Computed values

Si2 Zr1 (Cmcm), randomly distributed substitutional Si on Zr sites, defect-to-lattice-site ratio 5.9:100, corresponding to 18% of the zirconium positions by PBEsol (remark: many defects may have changed form on relaxing; not fully relaxed) -> typical Zr–Zr nearest-neighbor distance 3.55 Å, typical nearest-neighbor distance from Zr to Si 2.68 Å, typical Si–Si nearest-neighbor distance 2.42 Å